Calculated properties

Q: What does TASK give for an O vacancy with added H near the interface of orthorhombic HfO2(100) on amorphous SiO2 (0.3 Å into the orthorhombic HfO2 from interface 1) (remark: one site in one model; a metastable level in HSE06; the passivant doesn't stay bonded at the defect; its depth differs with its charge; the same calculation in HSE06 missed its lab check)?
A: The (+3/+2) charge transition level above the VBM of orthorhombic HfO2 is 4.76 eV, the (+2/+1) charge transition level above the VBM of orthorhombic HfO2 is 0.92 eV and the (+1/0) charge transition level above the VBM of orthorhombic HfO2 is 4.95 eV.

Task: estimate the r²SCAN with a full core hole result for an O atom (neighbours Ga at 1.86 Å (which has 4 O), Ga at 1.88 Å (5 O), Zn at 1.96 Å (4 O)) in gallium zinc oxide (amorphous, 1 Ga per 2 Zn) (sample 5, generated by quenching, no defect introduced, smeared by 1 eV, energy axis anchored to the peak position measured for ZnO) (remark: such values missed their lab check; a learned potential made the glass).
Answer: O K-edge onset energy (σ = 0.25 Mb) 532.52 eV, E_centroid (O K-edge XAS, 528–548 eV) 538.94 eV, energy of the 1st of 3 peaks in the oxygen K-edge X-ray absorption spectrum 534.7 eV, O K-edge NEXAFS peak energy (2nd peak out of 3) 536.7 eV and oxygen K-edge NEXAFS peak position (3rd peak out of 3) 541.4 eV

Task: estimate the HSE06 ΔSCF on r²SCAN geometries result for a Ta substitutional on Hf complexed with a La substitutional on Hf (Ta(Hf)–La(Hf)) in monoclinic HfO2 (charge 0, atom: O with 1 Ta at 1.96 Å and 2 Hf at 2.13 to 2.18 Å, 2.0 Å from the defect) (remark: such values missed their lab check).
Answer: O 1s binding energy shift with respect to the corresponding site in the pristine bulk 0.42 eV and O 1s XPS chemical shift vs. the mean of all oxygen sites in the defect-free crystal 0.16 eV

Q: What does HSE06 on r²SCAN geometries give for an O atom (bonded to 2 Ga and 1 Zn; 2.67 Å from the defect) (the lower in coupling of 2 such) at an O vacancy (charge 0; the missing O was bonded to 3 Ga; nearest metals Ga at 1.6 Å, Ga at 1.7 Å, Ga at 2.4 Å, Zn at 3.0 Å and Zn at 3.4 Å) in gallium zinc oxide (amorphous, 1 Ga per 1 Zn) (remark: such values missed their lab check; a learned potential made the glass)?
A: The C_Q (e²qQ/h) of ¹⁷O is 6.10 MHz.

Task: estimate the LAK on r²SCAN geometries result for an O atom (bonded to 2 In and 2 Zn; to 1 In and 2 Zn without the defect; 3.24 Å from the defect) at an O vacancy (charge +2; the missing O was bonded to 3 In and 1 Zn; nearest metals In at 2.1 Å, In at 2.4 Å, In at 2.7 Å, Zn at 2.8 Å and Zn at 3.4 Å) in amorphous 2:1:3 indium-gallium-zinc oxide (remark: such values missed their lab check; a learned potential made the glass; includes a lasting rearrangement of the glass).
Answer: C_Q (e²qQ/h) of ¹⁷O 1.73 MHz

Task: estimate the GGA-PBEsol result for rhenium cluster (n = 4) on a bare MgO(100) substrate (lowest total energy among the structures sampled, no cluster-surface reaction) (remark: the same calculation in r2SCAN+rVV10 missed its lab check).
Answer: per-atom dissociation energy of the supported cluster into isolated adatoms 3.58 eV, detachment energy of one atom to an isolated adatom 5.69 eV, E_form per atom (vs. bulk metal) 3.96 eV, E_bind per atom, free-atom reference (positive = stable) 4.82 eV and E_2 + E_2 − E_N (adsorbed clusters, N the total number of atoms) 5.61 eV

Task: estimate the r²SCAN+rVV10//rev-vdW-DF2 result for the surface reaction CH3CH2I(ads) → CH2CH2I(ads) + H(ads) on Mo(110) precovered with 2.3 ethylcyclopentadienyl groups per nm² (periodic surface cell of 1.75 square nanometres) (remark: the same calculation in rev-vdW-DF2 missed its lab check on clean surfaces' barriers; the path may rise further; any barrier to entering the layer is left out; only an estimate, as no saddle converged; a reactant or product has no intact minimum; further bonds break past the saddle).
Answer: transition-state energy referenced to the vapour-phase reactant -0.57 eV

Task: estimate the optB86b-vdW on r²SCAN geometries result for vacancy-mediated Hf diffusion in Ta2N [P-31m] (replacing tantalum, with a tantalum-site vacancy as its partner) (remark: not checked against measurements).
Answer: solute–vacancy binding energy (positive = attractive) 0.03 eV